DFT results

Task: estimate the HSE06 on r2SCAN geometries result for an In atom (with a share of the trapped electrons; neighbours O at 2.11, 2.18, 2.19 and 2.39 Å; nearest metal In at 2.72 Å; 3.56 Å from the defect) at interstitial H (charge -1; as a hydroxyl; nearest metals Ga at 2.4 Å, Zn at 2.6 Å, In at 2.8 Å, Zn at 3.3 Å and Zn at 3.4 Å) in low-density non-crystalline InGaZnO4 (mass density 4.75 g/cm³) (remark: such values missed their lab check, which had only other elements; a learned potential made the glass; metals trap two of the electrons, and in HSE06 such forms are almost never as stable as charge +1; includes a lasting rearrangement of the glass).
Answer: quadrupole coupling C_Q of ¹¹⁵In -321 MHz and field-gradient asymmetry η 0.53